When As1 Cd2 Cl1 (P3m1, No. 156) is calculated with PBE (remark: doubtful), the E_VRH is 11.43 GPa, the isotropic Poisson ratio (VRH) is 0.428, the polycrystalline longitudinal sound velocity is 2.656 km s⁻¹, the transverse wave speed c_T in a polycrystalline solid is 0.944 km s⁻¹ and the elastic Debye temperature θ_D is 101.7 K.
When zincblende zinc sulfide (F-43m, No. 216) (at 6 GPa) is calculated with HSE06@PBE, the calculated minimum direct energy gap is 3.521 eV. In the lab, ZnS (cubic, F-43m) at ambient pressure shows a band gap of 3.68 eV (298 K).
We ran PET-MAD-S 1.6 (machine-learned potential) on Na3Li2F5 (R-3m) and found that its compression modulus is 59 GPa.
We ran optB88-vdW on B1 Ca1 Ge1 N1 (P4/nmm, No. 129) and found that its volume is 14.5 A^3/atom.